First-principles data

hafnon (HfSiO4), N_{O}; r2SCAN; closest nitrogen–oxygen distance, charge state +5: 1.15 Å; distance of the N atom from the lattice site, charge +5: 1.57 Å; closest nitrogen–oxygen distance, charge state +4: 1.17 Å; distance of the N atom from the lattice site, charge +4: 1.27 Å
zircon (ZrSiO4), Y_{Zr}–Al_{Si} pair, charge -1, spin 1/2, about Cs symmetry, nucleus: Si with 4 O at 1.61 to 1.63 Å, 4.02 Å from the atom with the most spin; DD-PBE0 on HSE06 geometries (remark: the isotropic part lacks core polarization); Fermi-contact hyperfine coupling a for silicon-29: 0.69 MHz; ²⁹Si anisotropic hyperfine parameter b (with A∥ = a + 2b): -0.21 MHz
ZnO (space group P63mc), wurtzite structure, under a constant hydrostatic tension of 2 GPa; PBEsol; cell length a: 3.247 Å; lattice parameter c: 5.243 Å
non-crystalline In-Zn oxide of metal composition In:Zn = 1:1, O atom (bonded to 3 In and 1 Zn; 3.85 Å from the defect) at interstitial H (charge -1; as H on metal; nearest metals Zn at 1.6 Å, In at 2.0 Å, In at 2.7 Å, Zn at 2.7 Å and Zn at 2.8 Å); r2SCAN (remark: such values missed their lab check; a learned potential made the glass; usually not the lowest form at this charge; includes a lasting rearrangement of the glass); ¹⁷O quadrupolar coupling constant C_Q: -2.32 MHz; EFG asymmetry parameter η: 0.24